Crystal & Space group & Case & Method & Remark & Result \\
\hline
AsTe & Fm-3m & - & r²SCAN+rVV10 & - & volume per atom 25.4 Å^3/atom \\
CsTi$_2$OTe$_2$ & P4/mmm, tetragonal & - & r²SCAN+rVV10 & - & largest site-resolved magnetic moment 0.65 μB; magnetisation μ$_{0M}$ 0.00 T; abs(P(E$_F$)) 0.0 %; energy by which FM order is favored over the best competing order -43 meV per magnetic atom \\
Mn$_3$GeTe$_4$ & R$\bar{3}$m, rhombohedral & - & HSE & - & calculated bandgap energy 0.96 eV \\
Tl$_5$Se$_4$ (thallium selenide) & P$\bar{3}$m1, trigonal & - & isotropic Eliashberg theory in r²SCAN & - & superconducting critical temperature T$_c$ from the isotropic Eliashberg equations 0.7 K \\
Sr3Pb5TeBr14 & P21/m & - & HSE06+D3 & - & calculated direct gap E$_g$^dir 2.58 eV; crystallographic density D$_x$ 6.20 g/cc; E$_{compound}$ − E$_{competing}$ phases 23 meV/atom \\
intermetallic ScGa$_3$Al$_2$ & P$\bar{3}$m1, trigonal & - & r²SCAN, for the best-conducting or the mean polarisation & - & energy of the lowest-lying plasmon mode for the most conducting or the mean polarization 15.10 eV \\
La3Bi & Pm-3m & - & r²SCAN & - & E$_f$ -0.61 eV per atom \\
ZnC$_2$N$_3$ & C2/m, monoclinic & - & r²SCAN & - & optical dielectric constant 3.13 \\
Sr4CaAu2O8 & I4/mmm & - & HSE & - & E$_f$ -1.96 eV per atom \\
Li$_2$MgSbH & R3m, rhombohedral & - & r²SCAN & - & net magnetization 0.00 μB/atom \\
RbK2CuSi4 & Ama2 & - & r²SCAN & - & ν (strongest Raman line) 491 cm-1; dS/dΩ of the strongest Raman line with ω > 50 cm⁻¹ 2290.8 10⁻⁹ per cm and steradian; Raman efficiency summed over all non-longitudinal modes above 50 cm⁻¹ 6025.6 10⁻⁹ per cm and steradian; integrated intensity of the strongest Raman peak relative to the total above 50 cm⁻¹ (LO modes excluded) 38 %; frequency of the highest optical mode at q = 0 neglecting LO–TO splitting 491 cm-1 \\
Hf$_2$GeTe$_2$ & R3m, rhombohedral & - & r²SCAN+rVV10 & - & net magnetization 0.00 μB/atom \\
Na$_2$LiRhH$_6$ (sodium lithium rhodium hydride) & P$\bar{3}$m1, trigonal & - & G0W0 with spin-orbit coupling & - & calculated bandgap energy 5.19 eV \\
intermetallic SrCuGa & P6$_3$/mmc, hexagonal & - & r²SCAN & - & volume per atom 23.9 Å^3/atom \\
BiPtSe (bismuth platinum selenide) & P2$_1$3, cubic & - & r²SCAN+rVV10 & - & crystallographic density D$_x$ 11.83 g/cc; E$_{compound}$ − E$_{competing}$ phases -32 meV/atom; cohesive energy E$_c$ 4.18 eV per atom; N(E$_F$) 0.46 per eV per atom \\
MgAl$_2$Ge$_2$ (magnesium aluminum germanide) & P$\bar{3}$m1, trigonal & - & phonons alone in PBEsol, at 300 K & - & electronic mean free path ℓ at T = 300 K 6.7 nm \\
BiSbI4Cl2 & Cm & - & r²SCAN+D4 & - & crystallographic density D$_x$ 4.67 g/cc; E$_{compound}$ − E$_{competing}$ phases 43 meV/atom \\
intermetallic PdCd$_2$ & Pnma, orthorhombic & wavelength: 633, thickness: 10 & r²SCAN, from the optical spectrum & - & ħω_p (Drude) 6.70 eV \\
inverse perovskite LiSrH3 & Pm-3m & carriers: holes & PBEsol, with HSE06's band energies & - & mobility of holes along the most favourable axis, computed using full matrix elements 450 cm2/V·s; p-type weighted mobility μ$_p$(m$_d$*/m$_0$)^(3/2) 290 cm2/V·s; τ$_m$ (holes) 91 fs; magnitude of the thermoelectric power α for hole doping of 10¹⁸ cm⁻³ within that model 410 uV/K; ρ$_{acoustic}$/ρ$_{total}$ for holes 15 %; m*$_{DOS}$,h (HSE06 bands) 0.75 m₀ \\
InSbS$_3$ & Pnma, orthorhombic & - & a calculation of effective masses (r²SCAN on HSE06+D3's structure, without spin-orbit coupling) & - & magnitude of the exchange splitting of the valence band edge 0.00 eV \\
CaSnS$_2$ (calcium tin sulfide) & I4$_1$/amd, tetragonal & - & vdW-DF3-opt2 & - & crystallographic density D$_x$ 3.91 g/cc \\
intermetallic ScTaRh$_2$ & Fm$\bar{3}$m, cubic & - & r²SCAN & - & net magnetization 0.00 μB/atom \\
LaY$_2$Si$_2$ (lanthanum yttrium silicide) & Cmmm, orthorhombic & - & r²SCAN & - & frequency of the highest optical mode at q = 0 neglecting LO–TO splitting 350 cm-1; min. optical phonon freq. 81 cm-1; in-phase vibration frequency of La and its periodic replicas 82 cm-1 \\
PtGeSe & Pca2$_1$, orthorhombic & - & r²SCAN+rVV10, averaged at 300 K & - & ⟨m$_h$*⟩ 0.34 m₀ \\
RbIn$_4$Br$_5$ (rubidium indium bromide) & P4/mmm, tetragonal & - & r²SCAN & - & E$_f$ -0.96 eV per atom \\
LuNbO4 & I41/amd & - & HSE & without LO-TO splitting & maximum zone-center phonon frequency (no LO-TO splitting) 933 cm-1 \\
Th$_3$HgC (thorium mercury carbide) & Pm$\bar{3}$m, cubic & - & r²SCAN & - & net magnetization 0.00 μB/atom \\
CaPtBe & P213 & - & r²SCAN & - & net magnetization 0.00 μB/atom \\
PdTe$_3$Se$_2$ & P$\bar{3}$m1, trigonal & - & r²SCAN+rVV10 & - & volume per atom 25.7 Å^3/atom \\
La$_2$BN$_4$ & C2/m, monoclinic & - & r²SCAN & - & net magnetization 0.00 μB/atom \\
CaMg2Cu2 & P4/mmm & - & r²SCAN & - & volume per atom 20.5 Å^3/atom \\
PdBe3 & Pm-3n & - & r²SCAN & - & lowest optical phonon frequency at Γ -115 cm-1; frequency of the highest optical mode at q = 0 neglecting LO–TO splitting 689 cm-1 \\